Computed values

We ran MS1 on Ga replacing Au (4-fold site) in Ba-Pd-Au-Zn compound Ba2PdAu3Zn4 in P-4m2 (1/12 substitution) and found that its density of states N(E) averaged over approximately E_F ± 0.4 eV is 0.463 states/eV per atom.

We ran r²SCAN on a neutral S vacancy (6-fold site) in NaCdSbS3 in C2/c (24-atom supercell) (remark: doubtful: the result may have an error that comes from the set-up or the analysis) and found that its mean radial shift ⟨Δr⟩ of the defect's first neighbours (negative if inward) is -0.057 Å.

When Cs replacing Ba (10-fold site) in Ba-Al compound Ba4Al5 in P63/mmc (1/16 substitution) is calculated with r2SCAN+D4 (remark: doubtful: the moment doesn't fit the electron count, so bands are partly filled on this k-mesh), the net spin magnetic moment per cell is 2.415 μB and the maximum spin magnetic moment on a single atom is 0.099 μB.

We ran r2SCAN+D3(BJ)-ATM on Cu replacing Cd (site 2 of 2) in beryllium cadmium oxide BeCd3O4 in Pmn21 (1/12 substitution) and found that its energy of substitution is 1.6 eV.

We ran HISS on the (100) surface of Ag3Sn in Imm2 (9.4 Å film) (remark: doubtful) and found that its density of states N(E) averaged over approximately E_F ± 0.2 eV is 0.358 states/eV per atom.

We ran r²SCAN on the (0001) surface of MnPt3Sb8 in R-3 (3.7 Å film) (remark: not the ground state) and found that its magnetization M is 0.3 μ_B/atom.

When Li2BaSrSb2 in P-3m1 is calculated with HSE06, the atomic volume is 30 Å3/atom.

When AlB3N2P2 in Cm is calculated with HSE06+D3, the calculated bandgap is 2.6 eV.